Q: What does r²SCAN give for a H–Cu defect pair (H_i–Cu_Zn) in zinc(II) oxide (charge +1, Cs symmetry, atom: the defect's H, with 1 O and 1 Cu as neighbours)?
A: The O-H-Cu angle is 168 deg, the d(H···O) to the closest acceptor that O–H points towards is 2.52 Å, the O···O distance to the nearest acceptor that the O–H bond points toward is 3.34 Å and the ∠O–H···O (nearest acceptor faced by O–H) is 143 deg.